Relaxed structures from a DFT study of these cases:
- an O vacancy with added H near the interface of monoclinic HfO2(001) on amorphous SiO2
- an O vacancy near the interface of monoclinic HfO2(001) on amorphous SiO2

They can include metastable forms and reference structures, such as a clean host or a free molecule. Learned potentials proposed many of the starting structures, and made any amorphous part.

A periodic cell (HHf50O177Si39, net moment 1 μB), relaxed in r2SCAN:
267
Lattice="11.4649 0 0 0.1224 11.5557 0 0 0 26.6217" pbc="T T T"
O 10.489 1.846 0.104
O 0.529 4.092 0.056
O 2.876 8.656 0.088
O 7.935 8.847 0.119
O 3.449 11.333 0.095
O 1.172 6.741 0.211
O 6.144 4.179 0.307
O 2.772 2.309 0.511
O 9.638 5.308 0.538
O 0.583 9.319 0.514
O 7.449 0.271 0.612
O 5.458 7.034 0.749
Hf 5.678 11.418 0.688
Hf 3.549 6.796 0.949
Hf 9.991 9.027 0.984
Hf 0.774 2.247 1.227
Hf 7.75 4.507 1.251
Hf 9.117 0.801 1.404
Hf 4.719 3.206 1.39
Hf 0.126 5.597 1.592
Hf 2.403 10.109 1.553
Hf 6.817 8.005 1.69
O 1.186 0.326 1.774
O 8.303 2.702 1.811
O 3.607 4.917 1.754
O 5.855 9.75 1.901
O 10.624 7.368 2.012
O 5.464 1.457 2.362
O 10.122 10.703 2.399
O 0.905 3.786 2.548
O 7.741 6.18 2.474
O 3.284 8.366 2.567
O 10.807 1.761 2.742
O 8.608 8.682 2.736
O 6.289 4.035 2.83
O 1.667 6.284 2.831
O 3.848 10.976 2.791
O 3.538 2.869 3.23
O 10.318 5.131 3.241
O 8.128 0.569 3.281
O 1.237 9.748 3.269
O 5.874 7.593 3.499
Hf 0.208 0.017 3.654
Hf 7.139 2.309 3.694
Hf 2.617 4.636 3.705
Hf 9.485 6.985 3.729
Hf 4.83 9.367 3.761
Hf 3.971 1.071 4.033
Hf 1.766 7.948 4.132
Hf 8.659 10.318 4.104
Hf 10.852 3.37 4.161
Hf 6.313 5.706 4.188
O 1.93 0.805 4.406
O 8.849 3.05 4.516
O 4.316 5.404 4.487
O 6.649 10.032 4.478
O 11.22 7.569 4.574
O 5.858 1.34 5.036
O 10.54 10.57 5.045
O 1.305 3.655 5.104
O 8.215 5.946 5.135
O 3.638 8.267 5.162
O 11.143 1.486 5.337
O 6.598 3.806 5.394
O 2.057 6.097 5.425
O 8.945 8.405 5.398
O 4.374 10.741 5.369
O 3.586 2.068 5.902
O 1.353 8.994 5.913
O 8.271 11.332 5.922
O 10.494 4.396 5.97
O 5.948 6.623 6.064
Hf 1.586 1.752 6.285
Hf 6.281 10.959 6.323
Hf 8.475 4.081 6.357
Hf 3.917 6.378 6.395
Hf 10.847 8.627 6.353
Hf 9.896 0.435 6.701
Hf 5.31 2.769 6.713
Hf 0.777 5.075 6.794
Hf 7.675 7.377 6.832
Hf 3.097 9.666 6.753
O 2.127 11.462 7.033
O 8.96 2.252 7.143
O 4.37 4.556 7.149
O 11.31 6.864 7.246
O 6.732 9.159 7.151
O 10.852 10.297 7.642
O 6.206 1.07 7.664
O 1.646 3.361 7.716
O 8.574 5.662 7.798
O 3.986 7.979 7.773
O 0.081 1.303 7.944
O 7.009 3.641 8
O 4.781 10.537 7.971
O 2.44 5.927 8.052
O 9.356 8.197 8.069
O 8.792 0.082 8.514
O 4.265 2.448 8.526
O 1.95 9.314 8.482
O 11.144 4.708 8.634
O 6.652 7.034 8.711
Hf 7.89 1.877 8.891
Hf 1.067 11.12 8.865
Hf 3.319 4.228 8.986
Hf 5.609 8.834 9.04
Hf 10.242 6.516 9.078
Hf 4.661 0.617 9.272
Hf 0.165 2.891 9.369
Hf 7.088 5.219 9.443
Hf 9.369 9.855 9.354
Hf 2.518 7.609 9.463
O 2.675 0.3 9.633
O 7.38 9.514 9.774
O 9.631 2.435 9.865
O 5.107 4.857 9.881
O 0.519 7.11 9.934
O 11.251 10.107 10.202
O 6.556 0.778 10.272
O 2.016 3.173 10.304
O 4.453 7.63 10.39
O 0.441 0.984 10.546
O 7.336 3.258 10.532
O 8.961 5.387 10.461
O 2.834 5.582 10.653
O 9.664 7.892 10.791
O 4.312 1.662 11.057
O 2.119 8.819 11.113
O 8.967 10.953 11.123
O 11.251 3.857 11.269
Hf 2.312 1.192 11.524
O 6.736 6.121 11.544
Hf 7.004 10.518 11.531
Hf 9.229 3.577 11.585
Hf 4.716 5.912 11.649
Hf 0.16 8.246 11.721
Hf 6.119 2.205 11.799
Hf 3.958 9.455 11.78
Hf 10.749 11.511 11.829
Hf 1.57 4.575 12.029
Hf 8.534 6.871 12.318
O 3.113 11.135 12.28
O 5.023 3.84 12.533
O 7.628 8.785 12.534
O 1.484 6.866 12.589
O 11.003 9.82 12.718
O 9.645 1.642 12.803
O 2.538 2.874 12.841
O 7.198 0.685 12.872
O 7.631 3.083 13.048
O 4.06 7.678 12.956
O 5.495 10.486 13.046
O 0.728 0.633 13.124
O 9.367 4.953 13.086
O 10.533 7.045 13.205
O 3.296 5.375 13.291
H 7.253 8.757 13.425
O 4.768 1.569 13.604
Si 8.248 1.704 13.645
Si 3.985 3.08 13.555
Si 2.76 6.889 13.579
O 0.496 4.733 13.672
Si 10.63 5.554 13.957
Si 5.034 0.022 14.215
O 8.067 6.946 14.321
O 1.614 9.82 14.255
Si 0.856 11.283 14.454
O 3.841 3.462 15.074
O 2.354 7.416 15.062
O 3.946 10.978 15.059
O 10.813 11.029 15.055
O 8.198 1.664 15.268
O 6.148 0.209 15.365
O 10.414 5.348 15.55
Si 1.628 8.794 15.522
O 8.974 9.103 15.519
O 1.559 0.421 15.689
Si 8.252 7.644 15.75
O 11.538 8.623 15.923
Si 10.369 9.763 15.982
Si 6.881 1.358 16.221
Si 2.925 11.114 16.29
O 5.981 2.708 16.411
O 6.788 7.853 16.387
Si 4.593 3.563 16.485
O 4.782 5.145 16.742
O 2.438 9.603 16.687
O 9.051 6.889 16.966
Si 10.273 5.838 17.083
O 3.459 0.33 17.538
O 10.24 10.3 17.485
O 3.538 2.983 17.551
O 0.171 6.56 17.571
O 4.589 7.694 17.629
O 7.2 0.763 17.689
Si 6.098 8.303 17.763
Si 4.218 6.133 17.904
O 6.32 9.891 17.854
O 2.639 5.98 18.11
O 10.022 4.683 18.233
Si 3.093 1.677 18.374
O 1.515 1.668 18.684
Si 7.035 11.066 18.707
Si 1.226 6.359 18.773
Si 10.074 10.564 19.056
O 5.004 5.642 19.228
O 6.675 7.678 19.16
O 10.748 0.355 19.44
O 8.475 10.668 19.356
O 1.365 7.707 19.634
O 3.984 1.708 19.703
Si 10.728 4.372 19.696
O 0.675 5.169 19.721
Si 0.396 1.449 19.842
O 10.765 9.36 19.898
O 5.958 11.365 19.872
O 11.034 2.82 19.978
Si 6.161 6.419 20.038
O 7.407 5.449 20.319
Si 0.745 8.91 20.492
O 1.831 10.125 20.453
Si 4.834 0.77 20.696
O 9.816 4.852 20.947
O 1.195 0.998 21.201
O 5.855 1.705 21.516
O 5.472 6.815 21.462
Si 8.342 5.011 21.564
Si 2.207 11.234 21.591
O 3.815 11.535 21.57
O 5.226 4.19 21.973
O 0.555 8.477 22.047
O 7.756 3.593 22.154
Si 6.253 2.999 22.374
Si 5.036 5.697 22.552
O 8.303 6.192 22.699
O 1.717 10.605 23.026
O 3.544 5.831 23.095
Si 0.744 9.329 23.41
O 6.002 5.827 23.845
O 6.058 2.482 23.905
O 10.771 9.811 23.948
Si 7.391 6.603 23.997
O 10.124 0.702 24.329
O 7.108 8.166 24.263
O 11.239 2.988 24.417
O 1.702 4.694 24.36
O 8.274 10.41 24.5
O 3.527 1.438 24.589
Si 3.215 5.187 24.557
O 1.33 8.4 24.595
O 10.7 5.503 24.762
Si 9.803 10.765 24.803
Si 4.804 2.44 24.904
O 4.136 3.9 24.93
Si 0.328 4.364 25.068
Si 11.089 1.613 25.206
O 8.136 6.023 25.32
Si 7.267 9.415 25.303
O 1.123 1.065 25.666
O 3.449 6.238 25.703
O 5.935 10.201 25.724
Si 9.68 6.219 25.786
Si 2.755 1.1 25.979
O 10.133 7.73 26.008
Si 1.375 8.223 26.196
O 5.213 1.843 26.374
O 9.972 10.77 26.421

A periodic cell (HHf50O177Si39, net moment 1 μB), relaxed in r2SCAN:
267
Lattice="11.4649 0 0 0.1224 11.5557 0 0 0 26.6217" pbc="T T T"
O 10.481 1.846 0.108
O 0.522 4.09 0.057
O 2.868 8.653 0.094
O 7.924 8.842 0.12
O 3.437 11.33 0.092
O 1.162 6.739 0.207
O 6.141 4.173 0.309
O 2.767 2.305 0.516
O 9.63 5.307 0.536
O 0.575 9.317 0.516
O 7.44 0.259 0.63
Hf 5.666 11.412 0.692
O 5.449 7.017 0.766
Hf 3.537 6.79 0.951
Hf 9.983 9.024 0.984
Hf 0.767 2.244 1.228
Hf 7.746 4.503 1.252
Hf 9.112 0.796 1.409
Hf 4.714 3.202 1.391
Hf 0.119 5.593 1.59
Hf 2.394 10.108 1.553
Hf 6.811 7.997 1.691
O 1.175 0.322 1.776
O 8.297 2.698 1.814
O 3.597 4.909 1.753
O 5.837 9.734 1.892
O 10.617 7.363 2.01
O 5.461 1.456 2.366
O 10.119 10.698 2.409
O 0.9 3.784 2.549
O 7.738 6.175 2.478
O 3.279 8.362 2.571
O 10.801 1.758 2.745
O 8.602 8.68 2.733
O 6.285 4.035 2.833
O 1.664 6.283 2.823
O 3.845 10.977 2.782
O 3.536 2.868 3.234
O 10.314 5.126 3.24
O 8.134 0.571 3.292
O 1.236 9.747 3.276
O 5.881 7.592 3.514
Hf 0.201 0.014 3.66
Hf 7.136 2.307 3.696
Hf 2.61 4.632 3.701
Hf 9.476 6.979 3.724
Hf 4.822 9.36 3.755
Hf 3.965 1.068 4.03
Hf 1.764 7.942 4.13
Hf 8.657 10.313 4.106
Hf 10.845 3.365 4.163
Hf 6.311 5.698 4.195
O 1.924 0.809 4.399
O 8.843 3.051 4.518
O 4.311 5.404 4.484
O 6.642 10.049 4.452
O 11.214 7.565 4.569
O 5.855 1.331 5.037
O 1.301 3.646 5.105
O 8.212 5.941 5.137
O 10.541 10.559 5.063
O 3.635 8.257 5.166
O 11.133 1.476 5.341
O 6.595 3.797 5.397
O 2.049 6.087 5.417
O 8.934 8.399 5.388
O 4.36 10.735 5.356
O 3.587 2.055 5.906
O 1.35 8.985 5.915
O 8.267 11.309 5.933
O 10.49 4.387 5.974
O 5.946 6.591 6.09
Hf 1.581 1.755 6.282
Hf 10.842 8.618 6.341
Hf 6.263 10.96 6.298
Hf 8.47 4.076 6.365
Hf 3.909 6.357 6.389
Hf 9.889 0.423 6.718
Hf 5.313 2.759 6.718
Hf 3.089 9.663 6.747
Hf 0.774 5.066 6.798
Hf 7.672 7.383 6.829
O 2.127 11.457 7.017
O 8.961 2.237 7.143
O 4.358 4.537 7.138
O 6.676 9.138 7.104
O 11.307 6.857 7.236
O 6.214 1.049 7.665
O 1.648 3.353 7.716
O 10.873 10.28 7.672
O 8.562 5.665 7.797
O 3.988 7.968 7.775
O 0.085 1.297 7.946
O 7.017 3.632 8.007
O 2.443 5.92 8.046
O 9.357 8.207 8.038
O 4.772 10.541 7.969
O 8.796 0.051 8.533
O 4.277 2.446 8.531
O 1.968 9.317 8.485
O 11.148 4.702 8.632
O 6.709 7.091 8.771
Hf 7.91 1.883 8.91
Hf 1.111 11.14 8.863
Hf 3.315 4.224 8.991
Hf 5.526 8.79 9.006
Hf 10.24 6.507 9.072
H 7.373 10.624 9.101
Hf 4.676 0.629 9.278
Hf 0.166 2.888 9.382
Hf 9.546 9.798 9.376
Hf 7.093 5.222 9.465
Hf 2.516 7.598 9.48
O 2.689 0.329 9.621
O 7.359 9.768 9.575
O 9.636 2.434 9.871
O 5.104 4.863 9.859
O 0.53 7.092 9.929
O 11.347 10.118 10.226
O 6.576 0.78 10.262
O 2.023 3.163 10.307
O 8.977 5.396 10.45
O 4.464 7.587 10.396
O 7.337 3.263 10.542
O 0.448 0.989 10.557
O 2.83 5.567 10.661
O 9.702 7.956 10.687
O 4.323 1.646 11.063
O 2.135 8.776 11.134
O 9.01 10.919 11.109
O 11.253 3.856 11.271
Hf 2.319 1.19 11.532
O 6.733 6.042 11.545
Hf 9.223 3.608 11.603
Hf 4.717 5.883 11.662
Hf 0.17 8.224 11.724
Hf 7.063 10.444 11.665
Hf 6.136 2.171 11.805
Hf 3.978 9.426 11.783
Hf 10.766 11.517 11.858
Hf 1.565 4.567 12.049
O 3.097 11.1 12.23
Hf 8.445 6.967 12.346
O 7.56 8.702 12.254
O 5.025 3.819 12.521
O 1.48 6.847 12.613
O 11.017 9.804 12.715
O 9.658 1.629 12.822
O 7.227 0.646 12.898
O 2.543 2.863 12.851
O 4.063 7.65 12.956
O 0.754 0.639 13.14
O 7.619 3.047 13.057
O 9.356 4.895 13.128
O 10.5 7.019 13.131
O 5.47 10.492 13.066
O 3.295 5.355 13.308
O 4.773 1.558 13.604
Si 3.994 3.07 13.556
Si 2.764 6.873 13.593
Si 8.264 1.687 13.665
O 0.485 4.733 13.678
Si 10.607 5.551 13.945
Si 5.031 0.018 14.24
O 8.09 6.947 14.328
O 1.627 9.835 14.269
Si 0.869 11.296 14.475
O 10.816 11.044 15.045
O 3.858 3.449 15.077
O 2.358 7.421 15.068
O 3.934 10.992 15.081
O 8.207 1.656 15.288
O 6.142 0.22 15.387
Si 1.628 8.798 15.527
O 8.966 9.141 15.512
O 10.43 5.406 15.55
O 1.554 0.427 15.723
Si 8.237 7.686 15.737
O 11.531 8.633 15.905
Si 10.367 9.78 15.975
Si 6.886 1.364 16.238
Si 2.92 11.114 16.318
O 5.995 2.721 16.426
O 6.774 7.872 16.38
Si 4.601 3.565 16.491
O 4.772 5.15 16.741
O 2.429 9.601 16.704
O 9.044 6.937 16.961
Si 10.265 5.888 17.081
O 10.253 10.318 17.48
O 3.457 0.321 17.568
O 3.545 2.978 17.552
O 0.16 6.608 17.59
O 4.58 7.699 17.631
O 7.197 0.77 17.708
Si 6.09 8.308 17.761
Si 4.207 6.138 17.902
O 6.31 9.896 17.866
O 2.628 5.985 18.105
O 10.015 4.722 18.225
Si 3.097 1.681 18.387
O 1.518 1.678 18.694
Si 7.034 11.066 18.719
Si 1.222 6.378 18.778
Si 10.078 10.572 19.052
O 4.991 5.643 19.227
O 6.667 7.677 19.156
O 10.745 0.365 19.446
O 8.479 10.664 19.355
O 1.385 7.72 19.648
O 3.991 1.718 19.714
Si 10.719 4.392 19.684
O 0.666 5.188 19.722
Si 0.39 1.464 19.843
O 10.772 9.366 19.891
O 5.96 11.365 19.889
O 11.027 2.837 19.958
Si 6.15 6.42 20.034
O 7.393 5.447 20.32
Si 0.75 8.922 20.494
O 1.828 10.144 20.46
Si 4.836 0.775 20.706
O 9.807 4.859 20.941
O 1.186 1.017 21.207
O 5.859 1.705 21.528
O 5.462 6.815 21.46
Si 8.336 5.017 21.561
Si 2.2 11.253 21.598
O 3.809 11.55 21.581
O 5.221 4.188 21.976
O 0.552 8.492 22.049
O 7.753 3.601 22.161
Si 6.252 3.003 22.381
Si 5.029 5.696 22.551
O 8.296 6.199 22.695
O 1.707 10.623 23.033
O 3.538 5.827 23.097
Si 0.739 9.341 23.412
O 5.996 5.828 23.843
O 6.056 2.489 23.914
Si 7.385 6.606 23.993
O 10.765 9.814 23.956
O 10.113 0.704 24.335
O 7.098 8.168 24.263
O 11.229 2.989 24.418
O 1.698 4.691 24.364
O 8.267 10.411 24.506
O 3.522 1.44 24.591
Si 3.211 5.186 24.559
O 1.327 8.409 24.596
O 10.696 5.505 24.762
Si 9.795 10.767 24.809
Si 4.8 2.44 24.908
O 4.13 3.9 24.941
Si 0.322 4.364 25.069
Si 11.079 1.615 25.209
O 8.13 6.025 25.316
Si 7.258 9.415 25.304
O 1.114 1.069 25.669
O 3.444 6.24 25.704
O 5.927 10.203 25.724
Si 9.672 6.219 25.784
Si 2.747 1.1 25.979
O 10.125 7.731 26.009
Si 1.369 8.223 26.196
O 5.207 1.838 26.378
O 9.962 10.77 26.428

A periodic cell (HHf50O177Si39, net moment 1 μB), relaxed in r2SCAN:
267
Lattice="11.4649 0 0 0.1224 11.5557 0 0 0 26.6217" pbc="T T T"
O 0.526 4.09 0.048
O 10.493 1.841 0.098
O 2.876 8.652 0.08
O 7.933 8.849 0.111
O 3.45 11.332 0.086
O 1.167 6.739 0.199
O 6.146 4.177 0.298
O 2.772 2.308 0.499
O 9.638 5.306 0.528
O 0.583 9.319 0.503
O 7.448 0.267 0.608
O 5.455 7.03 0.741
Hf 5.675 11.416 0.691
Hf 3.547 6.792 0.945
Hf 9.992 9.025 0.976
Hf 0.777 2.243 1.219
Hf 7.753 4.501 1.241
Hf 9.118 0.796 1.396
Hf 4.722 3.203 1.383
Hf 2.405 10.105 1.543
Hf 0.127 5.593 1.583
O 3.611 4.913 1.748
Hf 6.818 7.997 1.679
O 1.192 0.324 1.768
O 8.306 2.697 1.803
O 5.858 9.742 1.893
O 10.626 7.363 2.001
O 5.467 1.454 2.356
O 10.125 10.698 2.389
O 0.907 3.782 2.54
O 7.742 6.174 2.462
O 3.288 8.362 2.558
O 10.811 1.754 2.736
O 8.61 8.676 2.724
O 6.291 4.027 2.821
O 1.673 6.279 2.818
O 3.854 10.971 2.779
O 3.532 2.858 3.216
O 10.32 5.125 3.23
O 8.131 0.564 3.273
O 1.238 9.741 3.254
O 5.877 7.585 3.49
Hf 0.212 0.01 3.647
Hf 7.142 2.303 3.686
Hf 2.617 4.628 3.697
Hf 9.487 6.979 3.717
Hf 4.835 9.36 3.753
Hf 3.973 1.065 4.024
Hf 1.772 7.943 4.121
Hf 8.663 10.311 4.094
Hf 10.856 3.364 4.154
Hf 6.315 5.697 4.177
O 1.936 0.784 4.409
O 8.854 3.04 4.507
O 4.318 5.388 4.481
O 6.653 10.029 4.464
O 11.226 7.56 4.562
O 5.86 1.33 5.026
O 10.544 10.565 5.034
O 1.309 3.645 5.098
O 8.216 5.938 5.118
O 3.643 8.256 5.153
O 11.153 1.48 5.334
O 6.601 3.793 5.385
O 2.06 6.088 5.417
O 8.949 8.397 5.381
O 4.378 10.732 5.362
O 3.59 2.07 5.883
O 1.358 9.001 5.894
O 8.275 11.322 5.912
O 10.497 4.391 5.959
O 5.949 6.604 6.053
Hf 1.594 1.743 6.282
Hf 8.477 4.07 6.349
Hf 10.853 8.616 6.339
Hf 6.285 10.95 6.314
Hf 3.922 6.357 6.386
Hf 9.902 0.428 6.692
Hf 5.316 2.754 6.706
Hf 3.104 9.655 6.743
Hf 0.778 5.064 6.79
Hf 7.677 7.367 6.813
O 8.976 2.249 7.138
O 6.716 9.14 7.124
O 2.16 11.466 7.054
O 4.376 4.539 7.152
O 11.319 6.855 7.235
O 10.861 10.286 7.627
O 6.212 1.06 7.652
O 1.65 3.35 7.713
O 8.571 5.656 7.773
O 3.988 7.966 7.759
O 0.094 1.285 7.948
O 7.015 3.626 7.993
O 2.448 5.912 8.046
O 9.356 8.187 8.039
O 4.787 10.529 7.969
O 8.803 0.077 8.493
O 4.244 2.41 8.508
O 1.939 9.289 8.456
O 11.151 4.693 8.627
O 6.653 7.027 8.7
Hf 7.906 1.868 8.892
Hf 1.085 11.103 8.865
Hf 3.317 4.203 8.984
Hf 5.604 8.817 9.024
Hf 10.236 6.504 9.071
Hf 4.691 0.606 9.275
Hf 9.38 9.841 9.318
Hf 0.163 2.876 9.373
Hf 7.096 5.209 9.429
Hf 2.518 7.591 9.438
O 2.711 0.2 9.704
O 7.374 9.545 9.721
O 9.64 2.406 9.882
O 5.106 4.834 9.877
O 0.524 7.093 9.919
O 11.253 10.1 10.18
O 6.567 0.795 10.25
O 2.022 3.132 10.31
O 8.968 5.349 10.401
O 4.453 7.592 10.384
O 0.478 0.965 10.549
O 7.335 3.263 10.529
O 2.824 5.554 10.648
O 9.665 7.895 10.747
O 4.319 1.688 11.042
O 2.09 8.845 11.084
O 8.986 10.959 11.083
O 11.253 3.847 11.268
Hf 2.348 1.168 11.537
O 6.734 6.106 11.537
Hf 9.217 3.619 11.58
Hf 4.72 5.894 11.632
Hf 7.098 10.416 11.558
Hf 0.115 8.222 11.697
Hf 3.885 9.427 11.725
Hf 6.138 2.183 11.777
Hf 10.762 11.509 11.811
Hf 1.559 4.567 12.031
Hf 8.422 7.017 12.386
O 3.337 11.182 12.372
O 5.041 3.831 12.53
O 7.557 8.784 12.485
O 1.477 6.876 12.57
O 11.015 9.816 12.698
O 9.652 1.569 12.824
O 2.545 2.869 12.85
O 7.173 0.619 12.879
O 7.636 3.023 13.037
O 4.041 7.7 12.95
O 0.792 0.591 13.103
O 9.354 4.925 13.097
O 10.489 7.057 13.181
O 3.297 5.379 13.289
O 5.542 10.331 13.341
Si 3.993 3.1 13.547
O 4.767 1.559 13.608
Si 8.247 1.643 13.637
Si 2.747 6.892 13.568
O 0.484 4.771 13.665
H 6.041 9.649 13.832
Si 10.594 5.569 13.944
Si 4.957 0.089 14.335
O 1.625 9.823 14.266
O 8.075 6.901 14.376
Si 0.843 11.272 14.454
O 10.785 11.023 15.013
O 3.877 3.458 15.075
O 2.339 7.413 15.057
O 3.88 11.031 15.156
O 8.192 1.629 15.265
O 6.09 0.26 15.451
O 10.407 5.388 15.549
Si 1.602 8.783 15.522
O 8.941 9.124 15.527
O 1.478 0.413 15.735
Si 8.232 7.662 15.768
O 11.504 8.621 15.89
Si 10.346 9.773 15.965
Si 6.897 1.402 16.257
O 6.027 2.771 16.433
O 6.763 7.884 16.393
Si 2.832 11.119 16.372
Si 4.616 3.591 16.49
O 4.769 5.178 16.737
O 2.377 9.588 16.719
O 9.036 6.92 16.993
Si 10.26 5.867 17.083
O 3.568 2.977 17.542
O 10.249 10.326 17.466
O 3.363 0.319 17.625
O 0.159 6.589 17.578
O 4.574 7.728 17.641
O 7.213 0.803 17.722
Si 6.085 8.333 17.777
Si 4.207 6.162 17.904
O 6.322 9.922 17.862
O 2.629 5.994 18.105
O 10.016 4.704 18.23
Si 3.08 1.717 18.409
O 1.504 1.779 18.72
Si 7.043 11.091 18.723
Si 1.218 6.373 18.773
Si 10.086 10.587 19.04
O 4.997 5.664 19.223
O 6.661 7.706 19.171
O 10.763 0.38 19.416
O 8.488 10.685 19.354
O 1.371 7.719 19.635
O 3.991 1.744 19.724
Si 10.714 4.396 19.697
O 0.671 5.178 19.716
Si 0.381 1.489 19.857
O 10.777 9.382 19.881
O 5.958 11.385 19.882
O 10.991 2.842 20.008
Si 6.15 6.439 20.041
O 7.395 5.468 20.318
Si 0.75 8.927 20.485
O 1.835 10.143 20.45
Si 4.836 0.791 20.708
O 9.809 4.899 20.944
O 1.184 1.013 21.205
O 5.865 1.715 21.528
O 5.458 6.827 21.465
O 3.687 0 21.573
Si 8.336 5.037 21.562
Si 2.202 11.251 21.593
O 5.228 4.199 21.97
O 0.552 8.492 22.037
O 7.76 3.615 22.152
Si 6.26 3.016 22.38
Si 5.029 5.704 22.553
O 8.291 6.215 22.697
O 1.711 10.617 23.024
O 3.536 5.831 23.091
Si 0.741 9.337 23.405
O 5.994 5.833 23.845
O 6.067 2.5 23.911
O 10.765 9.811 23.941
Si 7.381 6.614 23.999
O 10.123 0.701 24.322
O 7.094 8.175 24.262
O 11.236 2.985 24.409
O 1.696 4.694 24.353
O 8.27 10.414 24.494
O 3.534 1.437 24.58
Si 3.208 5.186 24.553
O 1.33 8.404 24.585
O 10.693 5.499 24.751
Si 9.799 10.766 24.797
Si 4.807 2.443 24.902
O 4.13 3.899 24.925
Si 0.322 4.362 25.06
Si 11.09 1.61 25.198
O 8.13 6.029 25.317
Si 7.262 9.423 25.301
O 1.125 1.061 25.652
O 3.445 6.237 25.698
O 5.93 10.209 25.72
Si 9.677 6.219 25.777
Si 2.757 1.098 25.968
O 10.132 7.73 25.998
Si 1.375 8.222 26.187
O 5.214 1.842 26.371
O 9.969 10.769 26.414
